First-principles data

r2SCAN shifted to the HSE06 gap predicts that CaCuF₄ (calcium copper fluoride) (I4₁/a) has a long-wavelength refractive index of 1.48, a clamped-ion dielectric permittivity ε(∞) of 2.19, an index of refraction n for 589 nm light of 1.49, a birefringence in the long-wavelength limit of 0.044, an optical birefringence at 589 nm of 0.047 and an Abbe no. of 76.

r2SCAN+rVV10 shifted to the HSE06 gap gives Cs₄SrH₆ (cesium strontium hydride) (R3̄c) a long-wavelength refractive index of 1.71, a clamped-ion dielectric permittivity ε(∞) of 2.92, an index of refraction n for 589 nm light of 1.76, a birefringence in the long-wavelength limit of 0.014, an optical birefringence at 589 nm of 0.016 and an Abbe no. of 18.

r2SCAN+U shifted to the HSE06 gap predicts that Sr2FeWO6 (P-1) has a long-wavelength refractive index of 2.23, a clamped-ion dielectric permittivity ε(∞) of 4.98, an index of refraction n for 589 nm light of 2.57, a birefringence in the long-wavelength limit of 0.055, an optical birefringence at 589 nm of 0.302 and a threshold energy for direct absorption of 1 per micrometer of 2.19 eV.

r2SCAN+U+rVV10 shifted to the HSE06 gap predicts that ZnMn₅Cl₁₂ (zinc manganese chloride) (C2/m) has a long-wavelength refractive index of 1.83, a clamped-ion dielectric permittivity ε(∞) of 3.34, an index of refraction n for 589 nm light of 1.86, a birefringence in the long-wavelength limit of 0.047, an optical birefringence at 589 nm of 0.051 and an Abbe no. of 41.

r2SCAN shifted to the HSE06 gap gives RhAsP (P2₁/c) a long-wavelength refractive index of 4.55, a clamped-ion dielectric permittivity ε(∞) of 20.7, an index of refraction n for 589 nm light of 4.73, a birefringence in the long-wavelength limit of 0.047, an optical birefringence at 589 nm of 0.464 and a threshold energy for direct absorption of 1 per micrometer of 1.13 eV.

r2SCAN+rVV10 shifted to the HSE06 gap gives CsCeTeS (P6̄m2) a long-wavelength refractive index of 2.22, a clamped-ion dielectric permittivity ε(∞) of 4.91, an index of refraction n for 589 nm light of 2.35, a birefringence in the long-wavelength limit of 0.073, an optical birefringence at 589 nm of 0.113 and a threshold energy for direct absorption of 1 per micrometer of 2.33 eV.

r2SCAN+U shifted to the HSE06 gap gives Yb₂Mn₂O₇ (ytterbium manganese oxide) (Fd3̄m) a long-wavelength refractive index of 2.34, a clamped-ion dielectric permittivity ε(∞) of 5.50, an index of refraction n for 589 nm light of 2.45, a threshold energy for direct absorption of 1 per micrometer of 2.87 eV, a calculated E_onset − Eg of 0.15 eV and a threshold energy for direct absorption of 10 per micrometer of 4.19 eV.

r2SCAN shifted to the HSE06 gap predicts that CuReF₆ (copper rhenium fluoride) (Cc) has a long-wavelength refractive index of 2.07, a clamped-ion dielectric permittivity ε(∞) of 4.27, an index of refraction n for 589 nm light of 3.13, a birefringence in the long-wavelength limit of 0.176, an optical birefringence at 589 nm of 0.610 and a threshold energy for direct absorption of 1 per micrometer of 2.19 eV.

r2SCAN shifted to the HSE06 gap predicts that CuS₃Br (Pmna) has a long-wavelength refractive index of 2.42, a clamped-ion dielectric permittivity ε(∞) of 5.86, an index of refraction n for 589 nm light of 2.60, a birefringence in the long-wavelength limit of 0.413, an optical birefringence at 589 nm of 0.487 and a threshold energy for direct absorption of 1 per micrometer of 2.74 eV.

r2SCAN+rVV10 shifted to the HSE06 gap gives Rb₂NbSe₂S (C2/m) a long-wavelength refractive index of 2.14, a clamped-ion dielectric permittivity ε(∞) of 4.59, an index of refraction n for 589 nm light of 2.35, a birefringence in the long-wavelength limit of 0.240, an optical birefringence at 589 nm of 0.350 and a threshold energy for direct absorption of 1 per micrometer of 2.07 eV.

r2SCAN+rVV10 shifted to the HSE06 gap gives LiLuTeS (P3m1) a long-wavelength refractive index of 2.42, a clamped-ion dielectric permittivity ε(∞) of 5.85, an index of refraction n for 589 nm light of 2.58, a birefringence in the long-wavelength limit of 0.189, an optical birefringence at 589 nm of 0.265 and a threshold energy for direct absorption of 1 per micrometer of 3.58 eV.

r2SCAN shifted to the HSE06 gap gives K₄O(NO₂)₂ (Ccce) a long-wavelength refractive index of 1.60, a clamped-ion dielectric permittivity ε(∞) of 2.55, an index of refraction n for 589 nm light of 1.48, a birefringence in the long-wavelength limit of 0.064, an optical birefringence at 589 nm of 0.058 and a threshold energy for direct absorption of 1 per micrometer of 1.51 eV.